DFT-r2SCAN predicts that HfZrTi2Se8 in C222 (-2.25% biaxial strain in the (010) plane) has a largest Ti–ligand distance in the first coordination shell of 2.555 angstrom and an ε_zz (z normal to the (010) plane) of 2.943 %.

r²SCAN+D3(BJ) predicts that Li4TeO5 in P-1, no. 2 (biaxial ε_∥ = -1.5%, (010) plane) has a calculated bandgap of 3.60 eV.